Simulation summary

We ran rev-vdW-DF2 on C2 adsorbed on Ir(111) and found that its shortest interfacial C–Ir bond, adsorbate C to surface Ir is 2.02 Å and its length of the C–C bond in the adsorbed state is 1.40 Å.